{"formula": "ScAsO3", "sg": "R3m", "xc": "r²SCAN+rVV10", "volume per atom [A^3/atom]": 14}
{"formula": "RbSc(SO4)2", "sg": "R-3", "xc": "an optimally tuned hybrid (PBE-based)", "tuned fraction of short-range exact exchange [%]": 40.3, "Wannier function spread (tuning orbital) [Å²]": 3.15}
{"formula": "BaSrScNbO6", "sg": "R3", "xc": "HSE06", "magnetic moment per atom [Bohr magnetons per atom]": 0.0}
{"formula": "barium zinc arsenide (Ba2ZnAs2)", "sg": "Ibam", "xc": "r2SCAN", "mass density [g cm⁻³]": 5.29, "E_hull (compound itself excluded from the hull) [meV per atom]": -64, "cohesive energy of the solid [eV atom⁻¹]": 3.42}
{"formula": "TlCrCl3", "sg": "Cmcm", "xc": "PBE", "heat of formation [eV atom⁻¹]": -1.0}
{"formula": "W2Ru5SnB2", "sg": "P4/mbm", "xc": "PBE", "mass density [g cm⁻³]": 12.70, "E_hull (compound itself excluded from the hull) [meV per atom]": 46, "cohesive energy of the solid [eV atom⁻¹]": 6.77, "N(EF) [per eV per atom]": 0.42}
{"formula": "zirconium platinum germanide (ZrPtGe)", "sg": "Pnma", "xc": "r2SCAN", "B0 [GPa]": 182}
{"formula": "(PCl3)(P4O9)", "sg": "R3m", "xc": "r²SCAN+D4", "volume per atom [A^3/atom]": 19}